Calculations on zinc substituting for magnesium in tetragonal Bi3Mg4Cs [P4/mmm] (1 in 16) with SOGGA11 yield a theoretical widest gap near the Fermi level of 0.870 eV and a theoretical gap between filled and empty levels of 0.870 eV.